First-principles data

bare Ru(0001) versus amorphous SiO2 with 4.1 OH per nm², initial uptake of bis(cyclopentadienyl)ruthenium after the inhibitor aniline (100 Pa; a full layer wherever it stays), precursor at 10 Pa by transition-state theory on r²SCAN+rVV10 (no better than guessing on published processes) (remark: this method missed its lab check on sticking probabilities; first steps on ideal surfaces, not a film's selectivity; one patch of a glass that a learned potential made; the slab has a lower form; this approach missed its lab check on selectivity; uptake on Ru(0001) may be too high) -> lg of the substrate-to-substrate uptake rate ratio, Ru(0001) divided by SiO2, T = 150 °C 18.2, lg of the substrate-to-substrate uptake rate ratio, Ru(0001) divided by SiO2, T = 250 °C 14.6, lg of the substrate-to-substrate uptake rate ratio, Ru(0001) divided by SiO2, T = 350 °C 12.2